First-principles data

Compound, Space group, Case, Method, Remark, Base-10 logarithm of the number of vacancies per host atom needed to bind half of the phosphorus atoms at 100 °C, Base-10 logarithm of the number of vacancies per host atom needed to bind half of the phosphorus atoms at 400 °C, Base-10 logarithm of the number of vacancies per host atom needed to bind half of the phosphorus atoms at 800 °C
Ti2AlC, No. 194, P at a vacancy trap on the C sublattice, RPBE on rescaled r2SCAN geometries, not checked against measurements, -22.3, -12.3, -7.6